When CH3CH(CH3)CH(CH3)CH3(a) → CH3CH(CH3)C(CH3)CH3(a) + H(a) on the Ru(10-11) facet is calculated with harmonic transition-state theory on RPBE//rev-vdW-DF2 (remark: the reactant is unbound in this method, so this means little), the log10 of the forward rate coefficient in s⁻¹ at 200 °C is 1.7, the log10 of the forward rate coefficient in s⁻¹ at 300 °C is 3.5 and the log10 of the forward rate coefficient in s⁻¹ at 400 °C is 4.8.

We ran harmonic transition-state theory on rev-vdW-DF2 on MoO2I2* + B* → MoO2I* + BI* on Mo(110) (remark: this method missed its lab check on barriers) and found that its base-10 logarithm of the per-site forward rate constant in s⁻¹ at 200 °C and unit coverages is 1.7, its base-10 logarithm of the per-site forward rate constant in s⁻¹ at 300 °C and unit coverages is 3.7 and its base-10 logarithm of the per-site forward rate constant in s⁻¹ at 400 °C and unit coverages is 5.1.